First-principles data

DD-RSH-CAM gives N incorporated on the Si sublattice in monoclinic NaSi [C2/c] (site 8f at 0.06 0.2 0.69) (remark: further charges may be stable) a transition level above valence band (+1/-1) of 1.37 eV and a transition level below conduction band (+1/-1) of 0.47 eV.
r²SCAN with HSE06 band edges predicts that C incorporated on the N sublattice in beta-TaON has a transition level above valence band (+3/+2) of 1.36 eV and a transition level below conduction band (+3/+2) of 1.77 eV.
r2SCAN gives the (112) surface of BaCe2ZnS5 [I4/mcm] (ending in half a plane of Zn2S2 over S, from the bulk band edges) an electron affinity of 4.0 eV.
r²SCAN with HSE06 band edges predicts that a vacancy on the La sublattice in tetragonal La2Pd2O5 [P42/m] (in the growth that favours it most) (remark: further charges may be stable) has a formation energy with Fermi level in mid gap of 2.52 eV.
r²SCAN+U+rVV10 gives triclinic W4PCl11 [P1] an exfoliation energy of 11.8 meV/Å², an exfoliation energy of 46 meV/atom, a layer step in vacuum level of 0.01 eV and a layer thickness between outermost nuclei of 5.31 Å.
r²SCAN with HSE06 band edges gives Ga incorporated on the Sn sublattice in orthorhombic Ca2Al2Sn2O9 [Pbcn] a zero phonon line (electron capture at charge 0) of 3.15 eV, a relaxation energy (electron capture at charge 0) of 1.21 eV, a mean phonon energy (electron capture at charge 0) of 63 meV, a lower bound on the Huang Rhys factor (electron capture at charge 0) of 19.1, a classical barrier to nonradiative capture (electron capture at charge 0) of 0.77 eV and an emission peak if radiative (electron capture at charge 0) of 1.93 eV.
r²SCAN+rVV10 predicts that monoclinic Sc5SiTe5(010) surface [C2/m] (Sc5SiTe5 termination above Sc5SiTe5) has a tensile surface stress averaged over directions of 1.2 N/m.
HSE06 predicts that rhombohedral K4HgAs2(10-11) surface [R-3m] (K termination above K and As, from the bulk band edges) has an electron affinity of 1.2 eV.